adsorbate-free rutile-type GeO2(110), ordered monolayer of C6H6O (R-OH → RO* + H*, R = phenyl, H* on a surface anion), 2.8 molecules per nm², 1 per cell
functional: r2SCAN+rVV10 on rev-vdW-DF2 geometries
remark: this kind of calculation missed its lab check; sensitive to the slab's thickness; such changes were mostly too negative
change in work function on coating (the step in the vacuum level, with no band bending): -1.16 eV

hydroxylated monoclinic HfO2(-111), with 2.3 terminal OH and 2.3 bridging OH per nm², reaction O-H* + ZrBr4 → O-ZrBr3* + HBr (first ligand exchange), 1.31 nm² cell
functional: r2SCAN+rVV10
calculated gap of the thin slab with its surface states (before the step): 4.84 eV

formation of [Ga(C5H7O2)2(H2O)2]⁺ from [Ga(C5H7O2)(H2O)4]²⁺ and C5H7O2⁻ with release of 2 H2O in aqueous solution, ligand, in any protonation state: acetylacetonate
functional: PBE0-D3(BJ)/SMD//B3LYP-D4 with no outer waters
remark: the same calculation in ωB97M-V/SMD missed its lab check; the method's mean absolute error on like measurements is 10.0 log units
log10 of the binding constant at 25 °C: 20.3

I-adsorbed Nb(110) (θ = 9.8 I/nm², initially adsorbate-free surface), removal of one surface atom as NbI5(g), 0.92 nm² cell
functional: r2SCAN+rVV10
remark: not checked against measurements; a rebuilt layer, which a real surface needn't reach; an upper bound
removal energy (at the easiest site found, with any ligands taken from the surface): 4.65 eV

an O vacancy near the interface of SiO2 on Si(110), 2.6 Å into the amorphous SiO2 from interface 1, total charge 0, reaction: Si-Si + H2 → Si-H + H-Si
functional: HSE06
remark: one path at one site in one model; may include a change elsewhere in the stack; not checked against measurements
forward barrier: 2.16 eV
reverse barrier: 2.97 eV
reaction energy (final less initial state): -0.80 eV

clean GaAs(110) surface, surface Ga atom (bonded to 3 As, and to N of the adsorbate; 0.2 Å below the adsorbate-free surface's top heavy atom; one of 2 alike) beside intact adsorbed Zr(NMe2)4, coverage 0.74 per nm²
functional: r2SCAN ΔSCF on r2SCAN+rVV10 geometries
remark: its lab check passed, but had no case like this; its calibration, in a metal, may not carry over
core-level Ga 2p3/2 binding energy (from the vacuum level of the adsorbate-free surface, calibrated to one measured line): 1121.81 eV

V_O + H near the interface of a-ZrO2 on a-Al2O3, 0.9 Å into the amorphous Al2O3 from interface 1
functional: HSE06
remark: one site in one model; includes a wider rearrangement of the stack; a nearby site is lower; a lower state of another sort isn't counted; not checked against measurements
binding energy (positive if bound) relative to a free H atom (charge +1 before and after): 3.57 eV

4H-SiC in P6_3mc, B_C-Ge_Si pair, 4H polytype, charge -1, on the C site with 4 Si at 1.89 Å and the Si site with 4 C at 1.89 to 1.90 Å, atom: B with 3 Si at 1.90 Å and 1 Ge at 1.95 Å, part of the defect
functional: r2SCAN ΔSCF
remark: such values missed their lab check, which had only other elements
core-level B 1s binding-energy shift (relative to B on Si's site at charge -1): -3.80 eV
initial-state part of the B 1s shift (relative to B on Si's site at charge -1): -3.53 eV
final-state (screening) part of the B 1s shift (relative to B on Si's site at charge -1): -0.27 eV

A-type La2O3, Ge_La-N_O pair, charge 0, on the O site with 4 La at 2.37 to 2.45 Å, atom: N with 1 Ge at 1.80 Å and 3 La at 2.49 to 2.67 Å, part of the defect
functional: PBEsol ΔSCF on r2SCAN geometries
remark: such values missed their lab check
core-level N 1s binding-energy shift (relative to N on O's site at charge -1): 1.11 eV

GaN, Fe_Ga-Mg_Ga pair, charge -1, spin 5/2, about Cs symmetry, nucleus: Mg with 4 N at 2.03 to 2.05 Å, part of the defect, 3.16 Å from the atom with the most spin
functional: DD-PBE0 on HSE06 geometries
net spin on the atom (in its Voronoi cell): 0.009 electrons

InGaZnO4:Ce (R3m, 11.1% substitution on the In site, [Ce] = 1.4×10²¹ cm⁻³), crystal with Ga and Zn in separate layers, periodic array of neutral dopants, at the undoped r2SCAN lattice, no spin-orbit coupling
functional: HSE06 on r2SCAN geometries
remark: not checked against measurements; other states lie between the host-like edges
calculated gap between the doped cell's filled and empty bands (at the sampled k-points): 0.134 eV

gas-phase reaction Ru(cyclo[CHCHCHCHN])(EtCp) + C6H5OH → Ru(OC6H5)(cyclo[CHCHCHCHN]) + EtCpH, second reactant: a molecular model of a phenolic hydroxyl; surface modeled: an oxidised carbon mask, or a resist; EtCpH: 1-ethylcyclopentadiene
functional: PBE0-D3(BJ)//ωB97X-D3(BJ)
remark: not checked against measurements; the saddle lies below the separated products; part of the path wasn't followed, so the barrier may be higher
activation enthalpy at 298 K (from separated reactants, singlet path): 172.9 kJ/mol

amorphous In-Ga-Zn oxide (In:Ga:Zn = 2:1:3), O atom (bonded to 1 In and 4 Zn at 1.97 to 2.31 Å), defect-free, quenched sample 3
functional: r²SCAN
remark: such values missed their lab check; a learned potential made the glass
quadrupole coupling C_Q of ¹⁷O: -1.75 MHz
field-gradient asymmetry η: 0.63

bare MgO(100), band of the rock of CH3 bonded to N (the highest in wavenumber of 3 such; one mode per cell) at the reacting site after the step SiMe3(NMe2) → SiMe3* + NMe2*, 1.4 nm² cell
functional: rev-vdW-DF2
remark: such values missed their lab check in r2SCAN+rVV10; the product may have lower forms
harmonic wavenumber: 1188 cm-1

ZnO, Na_Zn-S_O pair, charge +1, atom: S with 1 O at 1.73 Å, 2 Zn at 2.29 Å and 1 Na at 2.68 Å, part of the defect
functional: HSE06 ΔSCF on r2SCAN geometries
remark: such values missed their lab check, which had only other elements
core-level S 2p binding-energy shift (relative to S on O's site at charge 0): 2.22 eV

bare β-Si3N4(0001), surface Si atom (bonded to 3 N, and to C of the adsorbate; 0.3 Å below the adsorbate-free surface's top heavy atom) beside intact adsorbed SiMe4, coverage 0.67 per nm²
functional: r2SCAN on r2SCAN+rVV10 geometries
remark: the surface is metastable, as it has a lower form; at best metastable, as a reacted form is lower
Bader charge of Si (ground state): 2.98 e
Bader charge of Si (with the core hole, counting its charge): 2.70 e